| formula | symmetry | theory | gravimetric heat capacity at constant volume (298 K) [J/g·K] |
|---|---|---|---|
| tetragonal V₃Rb₂O₈ | P4bm, #100 | r2SCAN+U | 0.542 |
| tetragonal niobium oxide phosphate | - | r2SCAN | 0.559 |